1. hexagonal BaCuAs (space group P6_3/mmc): r2SCAN mean atomic volume 25.1 Å³/atom
2. hexagonal CsInO2 (space group P6_3/mmc): r2SCAN mean atomic volume 17.0 Å³/atom